Calculated properties

We ran r²SCAN on monoclinic ReFeNi₂ [No. 12] and found that its ΔHf is -0.02 eV per atom. When hexagonal Rh₅B₂ [No. 187] (NSP calculation) is calculated with r²SCAN, the ΔHf is -0.09 eV per atom. When rhombohedral Al(N₃)₃ [No. 148] is calculated with r²SCAN, the V/N is 20.2 A^3/atom. We ran GGA-PBEsol on tetragonal Ta₄Ir₅As₅ [No. 82] and found that its shear elastic modulus is 55 GPa and its modulus of elasticity in tension is 150 GPa.